First-principles data

## hydroxylated rutile SnO2(110) bearing 4.7 terminal and 4.7 bridging OH nm⁻², in which Br has replaced 9.3 OH nm⁻², removal of one surface atom as SnBr4(g), 1.29 nm² slab cell
r²SCAN+rVV10 results
remark: not checked against measurements; an upper bound; sensitive to the slab's thickness
removal energy of the most easily removed site found, with surface species providing any ligands: 2.65 eV